{"formula": "a-SiO2 (4.1 OH/nm²)", "case": "C atom (in a molecule with no bond to the surface; bonded to H, 2 C and Co; one of 5 alike) of intact adsorbed CoCp(CO)2, coverage 0.69 per nm²", "xc": "PBEsol ΔSCF on r²SCAN+rVV10 geometries", "remark": "its lab check passed, but had no case like this; one small patch, and a learned potential made the glass; the surface is metastable, as it has a lower form", "C 1s XPS binding energy referred to the vacuum level of the surface before adsorption and calibrated to a single measured peak [eV]": 290.37}
{"formula": "Ru(0001) (clean surface)", "case": "C atom (bonded to H, N and 2 C; C-N 1.48 Å, C-C 1.52 to 1.53 Å) of intact adsorbed SiH3(NiPr2), coverage 0.99 per nm²", "xc": "r²SCAN ΔSCF on r²SCAN+rVV10 geometries", "remark": "its lab check passed, but had no case like this; at best metastable, as a reacted form is lower", "Fermi-referenced C 1s XPS binding energy calibrated to a single measured peak [eV]": 285.40}
{"formula": "(0001)-oriented β-Si3N4 with surface concentrations of 6.0 × 10¹⁴ NH2/cm² and 6.0 × 10¹⁴ NH/cm²", "case": "C atom (in C5HF6O2, which has no bond to the surface; bonded to 3 F and C; one of 2 alike) of reacted hexafluoroacetylacetone (enol) (split into C5HF6O2 (with no bond to the surface) and H (on N)), coverage 0.67 per nm²", "xc": "PBEsol ΔSCF on r²SCAN+rVV10 geometries", "remark": "its lab check passed, but had no case like this; other products may be lower", "C 1s XPS binding energy referred to the vacuum level of the surface before adsorption and calibrated to a single measured peak [eV]": 295.77}
{"formula": "clean Si(100)-p(2×2) surface with asymmetric dimers", "case": "C atom (bonded to 2 H, N and C) of intact adsorbed HNEtMe, coverage 0.85 per nm²", "xc": "PBEsol ΔSCF on r²SCAN+rVV10 geometries", "C 1s XPS binding energy referred to the vacuum level of the surface before adsorption and calibrated to a single measured peak [eV]": 291.39}